According to SevenNet-l3i5 (machine-learned potential), pyrite-type GeN2 has a V/N of 9.0 A^3/atom.

According to PBEsol, AgBSeS (Cc) has an enthalpy of formation of -0.15 eV per atom.

According to PET-OMat-S (machine-learned potential), Li3Ga (Fm-3m) (biaxially strained by -3.6% in the (110) plane, cell otherwise fixed) has a strain-induced change in total energy of 9.602 meV atom⁻¹ and a mean biaxial stress (tension positive) of -2.890 GPa.

According to PET-OMat-S+D3(BJ) (machine-learned potential), Hf2Sn3S4Se6 (P3m1) has an elastic modulus C44 of 6.70 GPa and a Hill-averaged Poisson ratio of 0.277.